crystal, space group, system, functional, largest local magnetic moment (spin contribution) [Bohr magnetons], observed
magnesium ferrite, "I4₁/amd, No. 141", -0.8% [100] uniaxial strain, HSE06, 4.216, "MgFe2O4 (spinel, Fd-3m): ordered moment = 2.48 μB (for Fe, Fe3+ on octahedral B site, 14 mol% Mg on A sites, neutron diffraction)"